{"compound": "SnSr2Se3", "space_group": "P-3m1", "method": "r2SCAN", "theoretical Eg [eV]": 1.67}
{"compound": "CdCo2Ge2", "space_group": "P-3m1", "method": "SevenNet-l3i5 (machine-learned potential)", "c44 [GPa]": 25.60, "VRH Poisson's ratio": 0.363, "isotropic aggregate VP [km/s]": 4.575, "S-wave velocity of the polycrystalline material [km/s]": 2.121, "ΘD (elastic) [K]": 286.6}